DFT results

compound	symmetry	functional	result
AlAs$_{3}$B$_{3}$Ga$_{2}$N$_{3}$	#189	PBEsol+D3(BJ)	directionally averaged hole effective mass (harmonic mean) 0.190 m₀
AlScSe₃	P3m1	LDA	directionally averaged hole effective mass (harmonic mean) 0.411 m₀; arithmetic mean of the Voigt and Reuss shear moduli 20.62 GPa; E$_{Hill}$ 52.94 GPa; C11 99.05 GPa; C12 32.31 GPa
GeO	#129	rev-vdW-DF2	directionally averaged hole effective mass (harmonic mean) 1.349 m₀
MoS$_{2}$Se$_{2}$W	#8	PBEsol	directionally averaged hole effective mass (harmonic mean) 0.778 m₀